r²SCAN predicts that Cr5Cu (space group P2/m, monoclinic) has an atomic volume of 11.4 Å^3/atom.